Computed values

- LiSeO2F in No. 11: DFT-HSE06 average Li-site bond length (7 nearest neighbors) 2.419 Å